First-principles data

r2SCAN meta-GGA run on BaSc2Te4 (Cmcm, no. 63), Pb dopant on a Sc site, 1/8 substitution finished: ΔE_sub = 3.21 eV
GGA-PBEsol run on Ga2AlAs3 (Cc), (010) surface, 10.4 Å film finished: specific surface energy = 0.62 J/m2
r2SCAN meta-GGA run on Mo2RhCo (P4/mmm, no. 123), Nb dopant on a Mo site, 1/16 substitution finished: lattice parameter a = 3.786 angstrom, unit-cell edge length c = 3.818 angstrom, avg. dopant–NN distance (12 neighbors) = 2.713 angstrom, relative variation of the volume per atom = 0.487 %
r2SCAN+rVV10 run on Ti3VC2P2 (P3m1, no. 156), Nb dopant on a vanadium site, 1/4 substitution finished: electronic DOS in a window of about ±0.4 eV centered on the Fermi energy = 0.422 states/eV per atom
PBEsol+DMFT run on strontium manganite (Pm-3m, no. 221) finished: maximum dynamically screened moment of a d shell in the paramagnetic state = 2.915 Bohr magnetons, highest instantaneous on-site magnetic moment of the d electrons = 3.124 Bohr magnetons
HSE06+D3 run on Hf4TiSSe9 (Cm, no. 8), 2D slab, thickness 1 layer finished: CBM depth below vacuum = 5.02 eV
DFT-LDA run on Mo3ReS4Se4 (Imm2, no. 44), Sc dopant on a Mo site (next to 4 S and 2 Se), 1/6 substitution (remark: doubtful: it includes the strain energy of another functional's geometry) finished: ΔE_sub = -2.12 eV
PET-OMat-S (machine-learned potential) run on Pb3SnS2Se2 (P4/mmm, no. 123) finished: bulk elastic modulus = 49 GPa
DFT-LDA run on Ca2Al3Se6 (C2/m, no. 12) finished: electronic DOS in a window of about ±0.4 eV centered on the Fermi energy = 0.342 states/eV per atom
HSE06 hybrid DFT run on silver thiophosphate (Pmn2_1, no. 31), Ga dopant on an Ag site (site 1 of 2), 1/12 substitution finished: lattice parameter a = 8.433 angstrom, unit cell dimension b = 6.660 angstrom, unit-cell edge length c = 6.439 angstrom, avg. dopant–NN distance (4 neighbors) = 2.868 angstrom, relative variation of the volume per atom = 2.788 %
PBEsol+DMFT run on TiIrSi (Pnma, no. 62) finished: maximum dynamically screened moment of a d shell in the paramagnetic state = 0.183 Bohr magnetons, highest instantaneous on-site magnetic moment of the d electrons = 1.604 Bohr magnetons
vdW-DF2 run on YHBrI, neutral H-site vacancy in a sheet, periodic cell with 36 atoms (remark: doubtful) finished: IP = 4.36 eV
GGA-PBEsol run on FeCo6Ni2, (001) film, about 10 Å thick (on the ordered crystal's own axes) finished: magnetic moment = 1.55 μB/atom
TM run on TiPt6Sn (P4/mmm, no. 123), Pb dopant on a Sn site, 1/4 substitution finished: electronic DOS in a window of about ±0.4 eV centered on the Fermi energy = 0.443 states/eV per atom
SCAN run on Hf5Zr2C7 (I4/mmm, no. 139), N dopant on a C site (next to 2 Hf and 4 Zr), x_N = 14.3% finished: electronic DOS in a window of about ±0.4 eV centered on the Fermi energy = 0.133 states/eV per atom
PET-OMat-S (machine-learned potential) run on Cu4Cd2TiSnSe4Te4 (Amm2, no. 38) finished: transverse sound velocity v_t of the polycrystalline aggregate = 1.700 km s⁻¹, elastic-constant Debye temperature T_D = 189.0 K
HSE06 hybrid DFT run on BaSnCuSe3 (P21/m), (001) surface, 8.6 Å film (remark: doubtful: the cells may differ in a second way, such as a distortion that only some of them made, so their differences needn't come from the stated change) finished: theoretical energy band gap = 0.00 eV
TM run on Y2RhSi2 (C2/m), neutral Y-on-Rh antisite, 30-atom cell finished: electronic DOS in a window of about ±0.4 eV centered on the Fermi energy = 0.639 states/eV per atom
HISS run on MgAu2F8 (P2_1/c, no. 14), Bi dopant on a Mg site, 1/4 substitution (remark: doubtful) finished: theoretical max. energy gap near E_F = 3.599 eV
GGA-PBEsol run on Nb3WMn8 (P3m1, no. 156), Cu dopant on a Mn site (site 2 of 4), 1/24 substitution (remark: doubtful: the cells may differ in a second way, such as a distortion that only some of them made, so their differences needn't come from the stated change) finished: ΔE_sub = 0.59 eV
GGA-PBEsol run on Bi2Ge3O9 (P6_3/m, no. 176), Ir dopant on a Ge site, 1/6 substitution finished: total magnetic moment per cell = 1 Bohr magnetons, maximum site-projected spin moment = 0.392 Bohr magnetons
DFT-LDA run on V2Ga, thin (110)-oriented layer, thickness ~11 Å, Ge replacing the outermost Ga atoms finished: theoretical energy band gap = 0.00 eV
HSE06 hybrid DFT run on K3NaZn2Sn2 (Pm, no. 6) finished: theoretical max. energy gap near E_F = 0.459 eV, theoretical gap between the highest occupied and lowest unoccupied levels = 0.459 eV
optPBE-vdW run on BaSrZn2 (R3m, no. 160), neutral Zn-site vacancy (site 2 of 2), periodic cell with 28 atoms finished: electronic DOS in a window of about ±0.4 eV centered on the Fermi energy = 1.005 states/eV per atom